First-principles data

transition-state theory on PBE0-D3(BJ) on r²SCAN+rVV10 geometries predicts that one CO2 molecule in phosphosilicate glass with one P to eight Si (modelled as Si32P4O74) (remark: not checked against measurements; the glass is a bond-switching model; may hold only below about 10^4 Pa; uncertain by an order of magnitude or more; a real film may be far more permeable; in some cells what the saddle joins is unconfirmed, or the barrier is only a lower bound for its path) has a decadic logarithm of the gas permeability coefficient in mol/(m s Pa), low-concentration limit, 25 °C, median of 5 model cells of -29.9.
transition-state theory on r²SCAN+rVV10 predicts that one Xe atom in non-crystalline SiOCN with 11 atom % H (represented by Si₄₀O₄₀N₁₈C₁₀H₁₄) (at the bottleneck of one simulation cell, in a ring of 11 Si, 2 C, 2 N and 7 O atoms, centered 2.32 Å from the nearest atom of the unperturbed glass, shortest contact Xe–H 2.56 Å) (remark: not checked against measurements; the glass is a bond-switching model; may hold only below about 10^4 Pa; uncertain by an order of magnitude or more; a real film may be far more permeable) has a log10 P at 25 °C for that cell (dilute-gas permeability P in mol/(m·s·Pa)) of -32.8.
transition-state theory on r²SCAN on r²SCAN+rVV10 geometries gives one H2 molecule in a-Al₃O₃N (remark: not checked against measurements; a learned potential made the glass; for the intact gas, which may also react with the glass; uncertain by an order of magnitude or more; a real film may be far more permeable) a decadic logarithm of the gas permeability coefficient in mol/(m s Pa), low-concentration limit, 25 °C, median of 5 model cells of -55.7, a decadic logarithm of the gas permeability coefficient in mol/(m s Pa), low-concentration limit, 200 °C, median of 5 model cells of -40.2 and a decadic logarithm of the gas permeability coefficient in mol/(m s Pa), low-concentration limit, 400 °C, median of 5 model cells of -32.4.
transition-state theory on r²SCAN+rVV10 predicts that one N2 molecule in BPSG oxide with atomic ratios B/Si = 3/14 and P/Si = 2/14 (simulation cell Si₂₈B₆P₄O₇₅) (site: bottleneck of one cell, ring atoms: 4 Si, 1 B, 2 P, 7 O, center to nearest atom of undisturbed glass: 1.9 Å, closest contact: N–O 2.45 Å) (remark: not checked against measurements; the glass is a bond-switching model; uncertain by an order of magnitude or more; a real film may be far more permeable) has a log10 P at 25 °C for that cell (dilute-gas permeability P in mol/(m·s·Pa)) of -40.3, a log10 P at 200 °C for that cell (dilute-gas permeability P in mol/(m·s·Pa)) of -31.1, a log10 P at 400 °C for that cell (dilute-gas permeability P in mol/(m·s·Pa)) of -26.5 and a log10 P at 900 °C for that cell (dilute-gas permeability P in mol/(m·s·Pa)) of -21.6.